Simulation summary

| Formula | Space group | System | Functional | Result |
|---|---|---|---|---|
| scheelite lutetium orthovanadate | - | (110) biaxial strain, ε = +1.2% | SevenNet-0 (machine-learned potential) | energy difference ΔE with respect to the unstrained lattice 2.063 meV atom⁻¹; mean in-plane stress (negative in compression) 2.379 GPa |
| Ta-Ir compound TaIr | Pnma | - | rev-vdW-DF2 | density of electronic states g(E) within roughly 0.2 eV on either side of the Fermi level 0.548 states/eV per atom |